orthorhombic Ca3Zn9In2Ga (Fmm2) was studied in BEEF-vdW (remark: doubtful: it includes the strain energy of another functional's geometry), where its ΔE_mix vs. I4mm CaZn3Ga and I4mm CaZn3In equals 3.131 meV/atom.

orthorhombic Ca3Zn9InGa2 (Fmm2) was studied in BEEF-vdW (remark: doubtful: it includes the strain energy of another functional's geometry), where its ΔE_mix vs. I4mm CaZn3Ga and I4mm CaZn3In equals 0.891 meV/atom.